Simulation summary

According to r2SCAN meta-GGA, tetragonal AgO (silver oxide) (space group P4$_2$/mmc, #131) (under biaxial strain of -1.6% in the (001) plane) (remark: without LO-TO splitting) has an ω$_{max}$(Γ) of 475 cm⁻¹.
According to vdW-DF, triclinic NaMnO$_2$ (sodium manganese oxide) (space group P-1, #2) (under uniaxial strain of +1% in the [001] direction) (remark: doubtful: it includes the strain energy of another functional's geometry) has a total energy per atom referenced to zero strain of -0.457 meV per atom.
At the PBE+U level, orthorhombic AgAuNi$_2$F$_6$ (silver gold nickel fluoride) (space group Cmcm, #63) shows a unit cell dimension a of 7.911 Å, a lattice constant b of 8.093 Å and a unit-cell parameter c of 7.942 Å.
According to PW91, rhombohedral Li$_2$ZrWO$_6$ (lithium zirconium tungsten oxide) (space group R3, #146) has a calculated E$_{gap}$ of 3.2 eV.
At the rev-vdW-DF2 level, orthorhombic AlB$_5$N$_6$ (space group Amm2, #38) (at p = 1.5 GPa) (remark: doubtful) shows a hole effective mass m$_h$* harmonically averaged over directions of 1.138 m_0.
At the DFT (PBEsol) level, trigonal ordered Ge$_{0.25}$Si$_{0.75}$ (space group P3m1, #156) (under biaxial strain of +2.4% in the (0001) plane, other dimensions fixed) shows an average nearest-neighbor distance of 2.397 Å, a shortest Si–neighbor distance in the first coordination shell of 2.380 Å and a longest Si bond length in the first coordination shell of 2.431 Å.
At the PET-MAD-S 1.6 (machine-learned potential) level, In2AlP2As (space group P3m1) (remark: without LO-TO splitting) shows an ω$_{max}$(Γ) of 384 cm⁻¹.
At the PET-OMAD-S (machine-learned potential) level, tetragonal NaBe$_2$Ge$_2$ (sodium beryllium germanide) (space group P4/nmm, #129) shows a VRH shear modulus G of 38.88 GPa, an aggregate Young's modulus Y (VRH) of 97.86 GPa, a C$_{11}$ of 116.9 GPa, a C$_{12}$ of 45.57 GPa, a C$_{13}$ of 32.43 GPa and a C$_{33}$ of 155.4 GPa.
According to PBE+D3(BJ), trigonal YAl$_2$N$_3$ (yttrium aluminum nitride) (space group P-3m1, #164) (at the lattice parameters of InAl$_2$N$_3$) has an average nearest-neighbor distance of 1.989 Å and an average Y-site bond length (3 nearest neighbors) of 2.037 Å.
At the DFT (PBE) level, NbN (space group Fm-3m) (at 9 GPa) shows a DOS at E$_F$ of 0.420 states/eV per atom and a ⟨v$_F$⟩ of 9.048 10⁵ m/s.
According to PBE+D3(BJ), trigonal Br$_6$RuSb (space group P-31m, #162) has a ρ of 4.733 g/cc, an average nearest-neighbor distance of 2.555 Å, a unit cell dimension a of 6.487 Å, a unit-cell parameter c of 6.761 Å and an average Sb-site bond length (6 nearest neighbors) of 2.804 Å.
According to PET-OMAD-S (machine-learned potential), TiWO5 (space group Amm2) (+2.4% biaxial strain in the (010) plane) has a total energy per atom referenced to zero strain of 19.27 meV per atom and a direction-averaged in-plane stress σ$_{ip}$ (positive for tension) of 9.655 GPa.
According to revTPSS, CTlZr$_2$ MAX phase (remark: doubtful: it includes the strain energy of another functional's geometry) has a formation enthalpy of -0.8 eV/atom.
According to r²SCAN+rVV10, hexagonal BP (space group P-6m2, #187) has a C$_{33}$ of 25.57 GPa, a C$_{44}$ of 5.43 GPa and a Hill-averaged Poisson ratio of 0.229. As measured, BP (F-43m) has a Poisson's ratio of 0.19.
At the PET-OMat-S (machine-learned potential) level, Cd2SSe (space group P-4m2) (+3% biaxial strain in the (001) plane) shows a minimum optical phonon frequency ω$_{min}$ at the Γ point (imaginary modes negative) of 50.99 cm⁻¹.
According to DFT (PBEsol), rhombohedral MnRu$_4$ intermetallic (space group R-3m, #166) has an atomic volume of 13 Å3/atom.